{"compound": "PuVH9", "space_group": "P-6m2", "method": "DFT (r2SCAN)", "ρ [g/cm³]": 6.77, "crystal binding energy relative to isolated atoms [eV per atom]": 2.73, "N(E_F) [per eV per atom]": 0.025}
{"compound": "wolframite-type manganese molybdate", "method": "r2SCAN+U", "ρ [g/cm³]": 5.20, "experiment": "MnMoO4 (α, C2/m): density 4.05 g/cm³ (297 K, pycnometry)"}
{"compound": "LiCuGa2Se4", "space_group": "Pc", "method": "r2SCAN+rVV10", "ρ [g/cm³]": 4.92, "energy above the lowest-energy combination of other phases [meV/atom]": 10, "crystal binding energy relative to isolated atoms [eV per atom]": 3.62}
{"compound": "K2OsNbO6", "space_group": "Fm-3m", "method": "DFT (r2SCAN)", "ρ [g/cm³]": 6.20, "energy above the lowest-energy combination of other phases [meV/atom]": -2, "crystal binding energy relative to isolated atoms [eV per atom]": 5.46}